First-principles data

Within r²SCAN, Sn$_3$Sc$_5$ (I4/mcm) is found to have an average QTAIM charge of Sc of 1.28 e and an average QTAIM charge of Sn of -2.13 e.